Calculated properties

Cd3Zn3Se5Te [#156]
functional: PET-MAD-S 1.6 (machine-learned potential)
remark: without LO-TO splitting
highest optical phonon frequency at Γ: 235 cm-1